Simulation summary

When C interstitial at the 90° Shockley partial dislocation in carbon (Fd3̄m) (Burgers vector 1/6⟨112⟩, line along ⟨110⟩, glide plane (111), core structure: glide set, with the double-period reconstruction, one defect per 10.1 Å of line) is calculated with dielectric-dependent r2SCAN hybrid on r2SCAN geometries (remark: the same calculation in r2SCAN missed its lab check in Si), the binding energy to the dislocation (positive if they attract, charge 0) is 7.43 eV.
When a complex of Al-site Sc and Al-site Be in aluminium nitride (charge +1, spin 1, about C1 symmetry, nucleus: Al with 4 N at 1.86 to 1.89 Å, 1.89 Å from the atom with the most spin) is calculated with DD-PBE0 on HSE06 geometries (remark: the isotropic part lacks core polarization), the isotropic ²⁷Al hyperfine coupling a is -13.6 MHz and the axial ²⁷Al hyperfine coupling b (A∥ = a + 2b) is 0.45 MHz.
When the V_O–S complex in iridium(IV) oxide (P4₂/mnm) (S coordinated by 3 Ir and 1 O, vacancy formation energy included, S from H₂S releasing H₂, removed O referenced to elemental O) is calculated with PBEsol on rescaled r2SCAN geometries (remark: not checked against measurements), the solution energy (without zero-point energy) is 2.65 eV and the solution energy (with zero-point energy from r2SCAN) is 2.60 eV.
We ran DFT-r2SCAN on Si-site Sb in titanium disilicide (Fddd) (chemical-potential range limited by precipitation of the pure elements or by vacancies forming spontaneously, without other compounds as competing phases) (remark: not checked against measurements) and found that its solution energy (Ti-rich, Sb from bulk Sb) is 0.31 eV and its solution energy (Si-rich, Sb from bulk Sb) is 1.11 eV.
When the reaction B-N + CH3OH → B-OCH3 + H-N of one molecule with one B-N bond in SiBCN (amorphous, 8 at% H, model formula Si₂₈B₂₄N₅₄C₈H₁₀) (at the bond with the lowest TS energy found) is calculated with r2SCAN+rVV10 (remark: barely checked against measurements; the glass is a bond-switching model; this glass's gap and easiest reactions may be those of defects; probably about 0.2 eV too low, to judge by coupled cluster on molecules; the molecule may have easier ways to react; the attacked bond doesn't fully break), the activation barrier (from the molecule's lowest state beside the bond) is 0.06 eV.
When gaseous NiF2 (name: nickel difluoride) is calculated with binary-encounter-Bethe (BEB) theory on G0W0 levels//ωB97X-D3(BJ) (remark: not checked against measurements), the electron-impact ionization rate coefficient (Maxwellian electrons, kT = 2 eV) is 2.5e-17 m³/s, the electron-impact ionization rate coefficient (Maxwellian electrons, kT = 3 eV) is 3.6e-16 m³/s, the electron-impact ionization rate coefficient (Maxwellian electrons, kT = 5 eV) is 3.6e-15 m³/s and the electron-impact ionization rate coefficient (Maxwellian electrons, kT = 10 eV) is 2.5e-14 m³/s.
When C on Al's site next to Ga on Al's site in α-Al2O3 (R-3c) (charge 0, spin 1/2, about C1 symmetry, nucleus: C with 3 O at 1.38 to 1.39 Å, part of the defect and with the most spin) is calculated with DD-PBE0 on HSE06 geometries (remark: this charge is never the stable one), the isotropic ¹³C hyperfine coupling a is 380 MHz, the axial ¹³C hyperfine coupling b (A∥ = a + 2b) is 80.8 MHz and the net spin on the atom (in its Voronoi cell) is 0.679 electrons.
We ran PBEsol ΔSCF on r2SCAN+rVV10 geometries on a surface Ru atom (bonded to 9 Ru, and to W of the adsorbate; 0.1 Å above the adsorbate-free surface's top heavy atom) beside reacted WCl6 (split into Cl4W (on Ru) and 2 × Cl (on Ru)) on bare Ru(0001) (coverage 0.99 per nm²) (remark: its lab check passed, but had no case like this; other products may be lower) and found that its core-level Ru 3d5/2 binding energy (from the Fermi level, calibrated to one measured line) is 279.88 eV and its core-level Ru 3d5/2 binding-energy shift (relative to the substrate's own line) is -0.11 eV.
When TiN (Fm-3m) is measured, the work function is 3.74 eV. When the (153) surface of TiN (Fm-3m) (unreconstructed, vicinal to Ti-ended (111), second lowest-energy edge termination in PBEsol at midway chemical potentials, whose least coordinated atom is Ti with 2 neighbours, stoichiometric) is calculated with DFT-PBEsol (remark: not checked against measurements), the work function is 3.4 eV.
When an O vacancy decorated with 2 F atoms in the interfacial region of Al₂O₃ on GaN(0001) (1.1 Å inside the a-Al₂O₃ layer, measured from interface 2 with the N-face (0001̄) of GaN) is calculated with HISS (remark: one site in one model; a nearby site is lower; a lower state of another sort isn't counted; a lower structure may be missing; not checked against measurements), the binding energy (positive if bound) relative to 2 free F atoms (Fermi level at the VBM of GaN) is 7.30 eV.
We ran LAK with a full core hole on r2SCAN geometries on the O atom (of those within 4 Å) whose 1s level changes most at an O vacancy (charge +2) in amorphous In-Ga-Zn oxide (In:Ga:Zn = 1:1:2) (remark: such values missed their lab check; a learned potential made the glass; some sites aren't minima in HSE06; most sites include a lasting rearrangement of the glass) and found that its shift of the onset of the O K-edge absorption (relative to the same atom without the defect, mean over 35 sites) is -0.26 eV, its shift of the onset of the O K-edge absorption (relative to the same atom without the defect, lowest of 35 sites) is -1.41 eV, its shift of the onset of the O K-edge absorption (relative to the same atom without the defect, highest of 35 sites) is 0.98 eV, its scatter (1σ) of the shift of the onset of the O K-edge absorption (over 35 sites) is 0.45 eV, its shift of the onset of the O K-edge absorption (relative to the same atom without the defect, mean over the 3 sites where it's bonded to 1 Ga and 2 Zn) is -0.74 eV and its shift of the onset of the O K-edge absorption (relative to the same atom without the defect, mean over the 5 sites where it's bonded to 1 Ga and 3 Zn) is 0.13 eV.
We ran DFT-PBEsol on the band of the Ir-H stretch of IrH bonded to 9 Ir (one mode per cell) at the reacting site after the step Pt(MeCp)Me3 → C9H15Pt* + H* (Pt(MeCp)Me3 dissociates at a C-H bond of the ring's methyl) on bare Ir(111) (1.0 nm² cell) (remark: the product may have lower forms) and found that its mean length of the stretching bonds is 1.600 Å.
In the lab, CdTe (F-43m) shows a defect level above the valence band of 56 meV (for N, shallow acceptor, Te site) and a defect level above the valence band of 0.056 eV (for N, acceptor, Te site, photoluminescence). When Te-site N in cadmium(II) telluride is calculated with DD-RSH-CAM + a hydrogenic model with r2SCAN's band mass (remark: spin-orbit coupling matters here, and is left out; this method missed its lab check), the transition level above valence band (0/-1) is 0.07 eV and the transition level below conduction band (0/-1) is 1.89 eV.
When Ga-site K in gallium mononitride (charge +1, spin 3/2, about Cs symmetry, nucleus: Ga with 4 N at 1.92 to 1.94 Å, 1.94 Å from the atom with the most spin, mean of 4 alike) is calculated with DFT-HSE06 (remark: a state with opposed spins is lower; the ground state is unsure; the isotropic part lacks core polarization), the isotropic ⁶⁹Ga hyperfine coupling a is -31.9 MHz and the axial ⁶⁹Ga hyperfine coupling b (A∥ = a + 2b) is 0.39 MHz.
When randomly distributed Ar_Mo substitutional defects in molybdenum (Im3̄m) (6.0 for every 100 atomic sites of the perfect crystal) is calculated with DFT-PBEsol, the root-mean-square displacement of the atoms from their lattice sites is 0.12 Å and the largest principal strain against the perfect crystal at equal volume (in any cell, uncertain by up to 2 points) is 0.5 %.
We ran r2SCAN+rVV10 on a polar Pca2_1 Hf₀.₅Zr₀.₅O₂(001) slab between the Ti faces of two TiN(111) electrodes shorted together (8 cation planes thick, ordered alloy, rock-salt TiN strained to fit the film, abrupt single-domain model, polarization counted from cubic fluorite, with 1/2 N added for each outermost cation at its top interface, at the top electrode) (remark: this method missed its lab check; a band edge is near the Fermi level in r2SCAN+rVV10, so carriers may spill into the film; includes any change in the interface's bonding) and found that its effective screening length is 0.091 Å.